ordered Ga0.25Al0.75P (P-43m), niobium-for-gallium substitution (Nb_{Ga}), alloy with ordered site occupancies; r²SCAN with HSE06 band edges (remark: less sure for a partly filled d or f shell); transition level above valence band (+2/+1) 0.42 eV; transition level below conduction band (+2/+1) 1.89 eV; transition level above valence band (+1/0) 0.99 eV; transition level below conduction band (+1/0) 1.32 eV
molybdenum disilicide (I4/mmm), boron in an interstitial position (B_{i}), lowest-energy site, B coordinated by 4 Si and 4 Mo, referenced to α-rhombohedral B; PBEsol on rescaled r²SCAN geometries (remark: not checked against measurements); solution energy (without zero-point energy) 2.05 eV
monolayer of WS2, one impact of a neutral 25 eV Ar atom, incident along the normal, aimed at a point 0.1 Å from the middle of the widest gap between the top atoms, on a line that passes 1.73 Å from S at the top and 1.87 Å from S at the top, slab at 0 K, at the moment of the greatest force on the projectile; r2SCAN (remark: not checked against measurements; one trajectory, not a mean); potential energy (relative to the slab at rest and the projectile far away) 11.30 eV
ordered In0.25Al0.75As (P-43m), palladium in an interstitial position (Pd_{i}), atomically ordered alloy, each species in equilibrium with its pure elemental phase; r²SCAN with HSE06 band edges (remark: a lower state may be missing; not checked against measurements); formation energy with Fermi level in mid gap 0.82 eV; most stable charge with Fermi level in mid gap 0.00 e
Ga2O3 in the amorphous state, O atom (neighbours Ga at 1.82 Å (which has 4 O), Ga at 1.94 Å (5 O), Ga at 1.98 Å (6 O); 2.28 Å from the defect) at an O vacancy (charge +2; the missing O was bonded to 3 Ga; nearest metals Ga at 2.1 Å, Ga at 2.1 Å, Ga at 2.2 Å, Ga at 3.1 Å and Ga at 3.1 Å); HSE06 on r²SCAN geometries (remark: such values missed their lab check; a learned potential made the glass); quadrupole coupling C_Q of ¹⁷O 3.78 MHz; field-gradient asymmetry η 0.60
plasma-free ALD of Cu onto Cu(111) from [Cu{MeC(NMe)2}]2 and H2O2, dosed in that order, doses: 10 Pa for 2 s then 100 Pa for 10 s, with 5 s purges, Me-amd: N,N'-dimethylacetamidinate; a mean-field microkinetic model on RPBE//rev-vdW-DF2 (worse than guessing on published processes) (remark: this model missed its lab check; the precursor already loosens a ligand as it lands; the model has no sink for the precursor's carbon, so any that stays limits growth; saturation is unsure, as dense layers rebuild the surface; no growth of Cu, with solid Cu2O favoured; that may be false, as this functional puts deposition too far uphill); net Cu growth per cycle (200 °C) 0.00 atoms/nm²; net Cu growth per cycle (300 °C) 0.00 atoms/nm²
Ir at the Σ13 (510)[001] symmetric tilt grain boundary in bcc Mo, substituting for Mo 1.3 Å from the boundary plane, one solute atom per 0.76 nm²; r2SCAN (remark: this method missed its lab check); segregation energy from a substitutional site in bulk Mo (negative if bound) -1.03 eV
reactant complex of the gas-phase protolysis Ru(acac)2(CO)2 + HCOOH → Ru(HCOO)(acac)(CO)2 + Hacac, singlet; Hacac: acetylacetone (enol), acac: acetylacetonate; ωB97X-D3(BJ); entropy at 298 K and 1 bar relative to the separated reactants -169.2 J/(mol K); total Hirshfeld charge on the first reactant's atoms 0.08 e
amorphous In-Zn oxide (In:Zn = 2:1), Zn atom (bonded to 4 O; 2.37 Å from the defect) at interstitial H (charge -1; as H on metal; nearest metals Zn at 1.6 Å, Zn at 2.4 Å, In at 2.7 Å, In at 3.3 Å and In at 3.4 Å); r2SCAN (remark: not checked against measurements; a learned potential made the glass; usually not the lowest form at this charge; without the cell's charged background, about 0.2 eV higher per unit of positive charge; with the core hole its sign may differ); initial-state Zn 1s binding-energy shift (relative to its element's mean in the defect-free film) 0.05 eV; initial-state Zn 1s binding-energy shift (relative to the same atom without the defect) -0.10 eV
O interstitial near the amorphous Al2O3/monolayer MoS2 interface, 0.4 Å into the monolayer MoS2 from interface 1, bonded to 1 S at charge 0, bonded to 2 Al + 1 H at charge -2; TASK (remark: one site in one model; includes a wider rearrangement of the stack; the defect moves or rebonds away from this site; not converged with the cell's size; its depth differs with its charge; the same calculation in HSE06 missed its lab check); effective correlation energy U (charge -1) -1.69 eV
amorphous In-Ga oxide (In:Ga = 2:1), O atom (bonded to 1 In and 2 Ga at 1.84 to 2.17 Å), defect-free, quenched sample 7; r2SCAN (remark: such values missed their lab check; a learned potential made the glass); quadrupole coupling C_Q of ¹⁷O 4.56 MHz; field-gradient asymmetry η 0.62
amorphous In-Ga oxide (In:Ga = 1:2), O atom (neighbours Ga at 1.85 Å (which has 4 O), Ga at 1.98 Å (5 O), In at 2.13 Å (5 O); 3.13 Å from the defect) at an O vacancy (charge 0; the missing O was bonded to 4 In; nearest metals In at 1.9 Å, In at 2.1 Å, In at 2.2 Å, Ga at 3.3 Å and In at 3.6 Å), 1 eV broadening, energy scale calibrated to ZnO's measured peak; r²SCAN with half a core hole (remark: such values missed their lab check; a learned potential made the glass); onset of the O K-edge absorption (where the cross-section reaches 0.25 Mb) 531.80 eV; centroid of the O K-edge absorption (over 528 to 548 eV) 539.11 eV; peak energy of the O K-edge absorption (1st of 3 peaks) 533.5 eV; peak energy of the O K-edge absorption (2nd of 3 peaks) 539.0 eV; peak energy of the O K-edge absorption (3rd of 3 peaks) 542.2 eV
monolayer WSe2, etch step Cl2(g) → Cl (held as an anion, near the surface but with no covalent bond to it) + Cl (on 1 Se) (Cl2 breaking its Cl-Cl bond), A_cell = 1.51 nm²; r²SCAN+rVV10; Cl-Cl distance at the transition state (a bond that the reaction breaks) 3.29 Å
amorphous-phase Ti45Si30O25, from a melt-quench simulation; PBEsol (remark: a learned potential made the glass); density 4.24 g/cm³
uncovered (110) face of tungsten, C atom (bonded to H, 2 C and Ru; C-C 1.44 to 1.47 Å, C-Ru 2.24 Å) of intact adsorbed (benzene)(1,3-cyclohexadiene)ruthenium, areal coverage of 0.88 per square nanometer; RPBE ΔSCF on r²SCAN+rVV10 geometries (remark: its lab check passed, but had no case like this; partly dissociated, with a bond stretched by over 18%); core-level C 1s binding energy (from the Fermi level, calibrated to one measured line) 284.37 eV
Cl-covered Si(111) at 7.8 Cl atoms/nm², starting from the clean (2×2) reconstruction with adatoms and rest atoms, removal of one surface atom as SiCl(g), 1.53 nm² slab cell; r²SCAN+rVV10 (remark: not checked against measurements; a rebuilt layer, which a real surface needn't reach; an upper bound); removal energy (at the easiest site found, with any ligands taken from the surface) 4.41 eV